DFT results

* La3NiGe2 (Pnma): r2SCAN incompressibility 56 GPa